{"compound": "FeIr2Zn", "space_group": "P4/mmm", "method": "r²SCAN", "elastic constant (C11) [GPa]": 340, "elastic constant (C12) [GPa]": 209, "elastic constant (C13) [GPa]": 197, "elastic constant (C33) [GPa]": 338, "elastic constant (C44) [GPa]": 143, "elastic constant (C66) [GPa]": 149}